Simulation summary

| Compound | System | Functional | Spin population summed over all La atoms [electrons] | Spin population summed over all Mn atoms [electrons] | Spin population summed over all O atoms [electrons] |
|---|---|---|---|---|---|
| A-lanthana | Mn atom occupying a La lattice site, +2 charge state, spin-1, near-C_3v symmetry | r2SCAN on HSE06 geometries | 0.02 | 1.72 | 0.26 |